Calculated properties

We ran r2SCAN on neutral selenium on the tin site in rhombohedral Sn3TiS6Se2 (R-3m) (24 atoms per supercell, pure elements as reference) and found that its defect formation energy is 2.15 eV. We ran PET-OMat-S (machine-learned potential) on a neutral silicon vacancy (site 1 of 2) in tetragonal La8Si5As (I-4) (28 atoms per supercell, pure elements as reference) and found that its defect formation energy is 1.73 eV.